Simulation summary

According to HSE06 on r2SCAN geometries, a Ga atom (bonded to 4 O; 2.29 Å from the defect) at an O vacancy (charge +2; the missing O was bonded to 2 Ga and 1 Zn; nearest metals Ga at 2.3 Å, Zn at 2.4 Å, Ga at 2.4 Å, Ga at 3.1 Å and In at 3.5 Å) in glassy InGaZnO4 (remark: such values missed their lab check; a learned potential made the glass; the sign means little, as η is near 1) has a ⁷¹Ga quadrupolar coupling constant C_Q of -22.2 MHz.